Calculated properties

1. the aqueous cleavage of the Si-N bond of SiF3-N(CH3)SiH3 (a cluster model of SiCN) by OH⁻, 3 further explicit waters, etchant at 1 mol/L, associative path: ωB97M-V/SMD//B3LYP-D4 (remark: this method missed its lab check; in ωB97M-V/SMD it lies below a neighboring minimum, so is no barrier from that side) ΔG‡ for H transfer via TS3 measured from the separated reactants at 25 °C -28.3 kJ/mol, G_rel of the 4th TS (Si–N bond-breaking step, 25 °C, separated reactants as reference) -48.1 kJ/mol
2. Ge on Si's site near the interface of SiO2 on Si3N4, 0.9 Å into the amorphous SiO2 from interface 2, at a site bonded to 1 N + 3 O: TASK (remark: one site in one model; a metastable level in HSE06; the same calculation in HSE06 missed its lab check) ε(0/-1) − E_VBM, a-Si3N4 2.76 eV, ε(-1/-2) − E_VBM, a-Si3N4 2.80 eV
3. ferroelectric LiTaO3, Mn_Ta, optimal growth conditions for doping, Mn at -4.14 eV and Ta at -8.3 eV on a chemical-potential scale where the pure elements are 0: r2SCAN with HSE06 band edges (remark: not checked against measurements) formation energy with the Fermi level at midgap 1.04 eV
4. gaseous Co(OH), name: hydroxocobalt: G0W0@ωB97X-D3(BJ)//ωB97X-D3(BJ) (remark: not checked against measurements; spin-contaminated) negative of the energy of occupied level 1 relative to vacuum, counted from the highest, degenerate levels grouped 7.5 eV, negative of the energy of occupied level 2 relative to vacuum, counted from the highest, degenerate levels grouped 9.0 eV, negative of the energy of occupied level 3 relative to vacuum, counted from the highest, degenerate levels grouped 9.1 eV, negative of the energy of occupied level 4 relative to vacuum, counted from the highest, degenerate levels grouped 9.5 eV, negative of the energy of occupied level 5 relative to vacuum, counted from the highest, degenerate levels grouped 9.9 eV, negative of the energy of occupied level 6 relative to vacuum, counted from the highest, degenerate levels grouped 10.5 eV
5. Ti2CN (#141), potassium diffusion via vacancies, ordered alloy, substitutional on the Ti site, paired with a Ti vacancy: PBEsol on r2SCAN geometries (remark: the same calculation in r2SCAN missed its lab check; diffusion in real samples may be far faster) diffusion activation energy at the equilibrium vacancy concentration, bulk Ti reference 10.04 eV
6. (11-20) facet of α-AlF3, ligand transfer F* + HI → I* + HF, which hands I to a top Al atom (originally bonded to 5 F), 1.39 nm² slab cell: ωB97M-V//r2SCAN+rVV10 (remark: not checked against measurements) ΔE_ads before reaction (negative if bound) -0.58 eV, overall reaction energy, separated reactants to separated products 0.30 eV, final-state energy before desorption, relative to the separated reactants -0.64 eV, desorption energy of the product molecule 0.95 eV
7. GaAs, W_i, charge +3, spin 3/2, about Td symmetry, nucleus: As with 4 Ga at 2.51 to 2.53 Å and 1 W at 2.81 Å, 2.81 Å from the atom with the most spin, mean of 6 alike: PBEsol on HSE06 geometries eQV_zz/h at the ⁷⁵As nucleus -39.7 MHz, integrated spin magnetization in the atom's Voronoi volume 0.090 electrons
8. cubic In2O3, (F_O–C_O) defect complex, charge +1, C1 symmetry, local vibrational mode: the 2nd highest of 3: PBEsol at r2SCAN's lattice (remark: its lab check passed, but had no case like this; may lie within the host's longitudinal optical band) harmonic wavenumber 656 cm⁻¹
9. amorphous Ga-Zn-O with Ga:Zn = 5:1, Ga atom (neighbours O at 1.80, 1.81 and 1.87 Å; H at 1.67 Å; nearest metal Ga at 2.76 Å; 1.67 Å from the defect) at an O vacancy holding one H (charge +1; as H on metal; the missing O was bonded to 3 Ga; nearest metals Ga at 1.7 Å, Ga at 1.8 Å, Ga at 2.6 Å, Ga at 3.3 Å and Ga at 3.4 Å): r²SCAN (remark: such values missed their lab check; a learned potential made the glass; includes a lasting rearrangement of the glass) nuclear quadrupole coupling constant C_Q of ⁷¹Ga -19.2 MHz, quadrupolar asymmetry parameter η_Q 0.48
10. Be-Sn co-doped h-BN-like AlN (8.33% Be, 8.33% Sn of cation sites), constrained to be planar, fully relaxed Al40Be4Sn4N48 supercell, one special quasi-random structure: GGA-PBEsol (remark: not checked against measurements) energy difference from the wurtzite phase, E − E_wurtzite 224.8 meV per formula unit
11. reaction Rh(EtCp)(cod)* + O* → Rh(EtCp)* + cyclo[CH(O)CH2CH2CHCHCH2CH2CH]* on Rh(211) precovered with 7.9 O per nm², 1.78 nm² cell, cod: 1,5-cyclooctadiene: harmonic transition-state theory on RPBE//rev-vdW-DF2 (remark: the layer rearranges into a higher form than its reference, and a lower one may exist; the barrier may be too high, as the path starts above the reactants' lowest state; only an estimate, as no saddle converged; may be too fast, as any rise to the separated fragments isn't counted) log10 k_fwd (s⁻¹ per site, unit coverages) at 200 °C -12.7, log10 k_fwd (s⁻¹ per site, unit coverages) at 300 °C -8.0, log10 k_fwd (s⁻¹ per site, unit coverages) at 400 °C -4.7
12. K substituted at the Ti position in non-crystalline Ti42Si8N50, arithmetic mean over sites: RPBE on r2SCAN geometries (remark: not checked against measurements; a learned potential made the glass) E_sub (vs. bulk K and bulk Ti) 3.36 eV
13. amorphous In-Ga-Zn oxide (In:Ga:Zn = 2:3:1), O atom (bonded to 3 Ga; 3.24 Å from the defect) at an O vacancy (charge +2; the missing O was bonded to 2 In, 1 Ga and 1 Zn; nearest metals In at 2.0 Å, Zn at 2.0 Å, In at 2.4 Å, Ga at 2.6 Å and Ga at 3.6 Å): r²SCAN (remark: such values missed their lab check; a learned potential made the glass) NQCC C_Q for ¹⁷O 5.53 MHz, quadrupolar asymmetry parameter η_Q 0.21
14. 4H-SiC(0001) slab whose top Si atoms each carry one OH, reaction O-H* + SiH3(NiPr2) → O-SiH3* + HNiPr2 (first ligand exchange), in-plane supercell area 0.98 nm²: transition-state theory on rev-vdW-DF2//r2SCAN+rVV10 (remark: r2SCAN+rVV10 missed its lab check on barriers; a higher saddle may lie on the way; a lower path may exist; on the hexagonally stacked one of this polytype's two terraces) common logarithm of the rate constant in s⁻¹ for the adsorbed reactant to cross the barrier at 100 °C 5.4, common logarithm of the rate constant in s⁻¹ for the adsorbed reactant to cross the barrier at 200 °C 6.9, common logarithm of the rate constant in s⁻¹ for the adsorbed reactant to cross the barrier at 300 °C 7.8, common logarithm of the rate constant in s⁻¹ for the adsorbed reactant to cross the barrier at 400 °C 8.5
15. RuAl (#221), Ti_Al + C_i defect complex, structure type: CsCl, supercell size: 108 sites: r²SCAN distance between the titanium and carbon atoms in the most energetically favorable arrangement found 3.39 angstrom
16. aqueous cleavage of the Si-P bond of SiH2(OH)-PH2 (a cluster model of phosphorus-doped silicon) by water (helped by H3PO4), microsolvated by 3 extra waters, 1 mol/L etchant, associative route: PBE0-D3(BJ)/SMD//B3LYP-D4 (remark: this method missed its lab check; the change with temperature is unreliable) log10(k_Eyring/s⁻¹) per bond at 80 °C with 1 mol/L etchant 0.8, log10(k_Eyring/s⁻¹) per bond at 160 °C with 1 mol/L etchant 1.5
17. Al3Sc (#221), L12, balanced biaxial stretching of the (110) plane (equal strains), normal direction free to relax: r²SCAN volume strain ε_V at 0.8% in-plane biaxial strain 1.3 %, volume strain ε_V at 2% in-plane biaxial strain 3.3 %, volume strain ε_V at 4% in-plane biaxial strain 6.7 %, volume strain ε_V at 6% in-plane biaxial strain 10.3 %, volume strain ε_V at 8% in-plane biaxial strain 14.0 %, volume strain ε_V at 10% in-plane biaxial strain 17.6 %
18. the gas-phase insertion HfF4 + SiF2 → Hf(SiF3)F3: ωB97X-D3(BJ) (remark: a species has a lower isomer) q_Hirshfeld(Hf) in the product 0.94 e, q_Hirshfeld(Si) in the product 0.40 e
19. bare monoclinic ZrO2(-111), C atom (bonded to 3 H and C; 2.3 Å above the adsorbate-free surface's top heavy atom) of intact adsorbed AlEt3, coverage 0.75 per nm²: HSE06 ΔSCF on r2SCAN+rVV10 geometries (remark: not checked against measurements) C 1s BE shift from gas-phase Et3Al (reference atom: C bonded to 3 H and C) -1.13 eV
20. GaP, Hf_Ga, charge 0, spin 1/2, about D2 symmetry, nucleus: P with 4 Ga at 2.35 to 2.36 Å, 5.99 Å from the atom with the most spin, mean of 4 alike: r2SCAN on HSE06 geometries (remark: the isotropic part lacks core polarization) ³¹P Fermi contact hyperfine constant 17.9 MHz, ³¹P anisotropic hyperfine coupling constant b (A∥ = a + 2b) 1.94 MHz
21. rutile GeO2 (P42/mnm), Hg on Ge's site, net spin 1 μB at charge +1 and 2 μB at charge 0: r²SCAN (remark: one charge would lose its carrier to a band; the carrier changes its orbital on the way; such barriers missed their lab check, and real ones can be far lower) classical barrier to electron trapping by the defect in charge state +1, from configuration-coordinate curves 0.79 eV, classical barrier for hole capture at charge state 0 (configuration-coordinate diagram) 0.20 eV
22. OH-terminated amorphous InGaZnO4 (6.9 OH nm⁻²), loss peak (mostly the Si-H stretch of SiH3 bonded to O; the higher in wavenumber of 2 such) in the infrared difference spectrum (after less before, reacting groups only, field normal to the surface, 20 cm-1 line width) of the step O-SiH3* + H2O → O-SiH2(OH)* + H2 (earlier: SiH3(NiPr2) binds at O-H and loses NiPr2 as HNiPr2), 1.2 nm² per periodic cell: r2SCAN+rVV10 (remark: such values missed their lab check in r2SCAN+rVV10; one small patch, and a learned potential made the glass; the product may have lower forms) harmonic wavenumber 2231 cm⁻¹
23. hexagonal MoTe2, Cd_Mo, atoms exchanged with reservoirs of the pure elements: r2SCAN+rVV10 with HSE06 band edges (remark: not checked against measurements) formation energy with the Fermi level at midgap 3.33 eV, most stable charge state with the Fermi level at midgap 0.00 e
24. gas-phase reaction Hf(MeCp)2(CH3)2 + Si(OH)(CH3)(OSiH3)2 → Hf(OSi(CH3)(OSiH3)2)(MeCp)(CH3)2 + MeCpH, second reactant: a molecular model of a silanol beside a methyl; surface modeled: a low-k organosilicate; MeCpH: 1-methylcyclopentadiene: transition-state theory with Eckart tunneling on PW6B95-D3(BJ)//ωB97X-D3(BJ) (remark: not checked against measurements; part of the path wasn't followed, so the barrier may be higher) log10 of the bimolecular rate constant in cm³/(molecule·s) at 100 °C (high-pressure limit) -24.5, log10 of the bimolecular rate constant in cm³/(molecule·s) at 200 °C (high-pressure limit) -23.1, log10 of the bimolecular rate constant in cm³/(molecule·s) at 300 °C (high-pressure limit) -22.1, log10 of the bimolecular rate constant in cm³/(molecule·s) at 400 °C (high-pressure limit) -21.4